According to r2SCAN, InIr2O6 in P21/m has a total magnetic moment per atom of 0.0 μB/atom. According to r2SCAN, Pu in No. 194 has a total magnetic moment per atom of 0.0 μB/atom. According to r2SCAN, CePuO4 in No. 166 has a total magnetic moment per atom of 0.7 μB/atom. At the r2SCAN+U+rVV10 level, Tl2CrBr4 in No. 139 shows a total magnetic moment per atom of 0.6 μB/atom. At the r2SCAN level, Ca6AgIn2 in No. 164 shows a total magnetic moment per atom of 0.1 μB/atom. According to r2SCAN, Gd(BF4)3 in No. 176 has a total magnetic moment per atom of 0.4 μB/atom. According to r2SCAN, MgCoIn4 in I4/mcm has a total magnetic moment per atom of 0.0 μB/atom. According to r2SCAN+rVV10, C12H24Cl4CuN6O8S2 in No. 2 has a total magnetic moment per atom of 0.0 μB/atom. At the r2SCAN level, La3NiAlS7 in No. 173 shows a total magnetic moment per atom of 0.0 μB/atom. At the r2SCAN level, VMnRh2 in P4/mmm shows a total magnetic moment per atom of 0.6 μB/atom. At the r2SCAN level, Fe6AlSi in No. 123 shows a total magnetic moment per atom of 1.8 μB/atom. As measured, Fe3Al0.5Si0.5 (alloy) has a saturation moment per atom of 1.38 μB (10 K, spontaneous magnetisation, vibrating sample magnetometer). At the r2SCAN+U level, UO(AsO4) in No. 15 shows a total magnetic moment per atom of 0.0 μB/atom. According to r2SCAN, NiPd4Cu3 in No. 123 has a total magnetic moment per atom of 0.0 μB/atom. At the r2SCAN level, Pd3Pt12Zn in No. 123 shows a total magnetic moment per atom of 0.1 μB/atom. At the r2SCAN level, Y3Sc5 in No. 123 shows a total magnetic moment per atom of 0.0 μB/atom. According to r2SCAN, Y3MgNi14 in R3m has a total magnetic moment per atom of 0.2 μB/atom. At the r2SCAN level, Rb3Ba2NpO6 in No. 12 shows a total magnetic moment per atom of 0.2 μB/atom. At the r2SCAN level, Zr2Co2Ge in No. 15 shows a total magnetic moment per atom of 0.0 μB/atom. At the r2SCAN+U level, triclinic perovskite BiNiO3 shows a total magnetic moment per atom of 0.0 μB/atom. According to r2SCAN+rVV10, C9H13ClCuN2O3 in No. 4 has a total magnetic moment per atom of 0.0 μB/atom. According to r2SCAN, Hf3Fe in No. 71 has a total magnetic moment per atom of 0.0 μB/atom. According to r2SCAN, La2ScSn2 in No. 127 has a total magnetic moment per atom of 0.1 μB/atom. At the r2SCAN+U level, Ca2CrO4Cl in No. 57 shows a total magnetic moment per atom of 0.1 μB/atom. At the r2SCAN level, U2RuPt3Si4 in P-4m2 shows a total magnetic moment per atom of 0.0 μB/atom. At the r2SCAN level, Ac2MnSnS6 in No. 14 shows a total magnetic moment per atom of 0.0 μB/atom. According to r2SCAN+rVV10, Ba2La2Sb2O in No. 139 has a total magnetic moment per atom of 0.1 μB/atom. At the r2SCAN+rVV10 level, RbRuHCl6 in No. 2 shows a total magnetic moment per atom of 0.0 μB/atom. At the r2SCAN+U level, C-type VP3O9 shows a total magnetic moment per atom of 0.2 μB/atom. According to r2SCAN+rVV10, MnNbS4 in No. 12 has a total magnetic moment per atom of 0.6 μB/atom. At the r2SCAN+rVV10 level, K2VSe3 in No. 2 shows a total magnetic moment per atom of 0.0 μB/atom. At the r2SCAN level, Sr8CrRh3O16 in I-42m shows a total magnetic moment per atom of 0.0 μB/atom. According to r2SCAN, VCoSb in No. 216 has a total magnetic moment per atom of 0.3 μB/atom. Experiment gives it a saturation moment per atom of 0.06 μB (C1_b half-Heusler).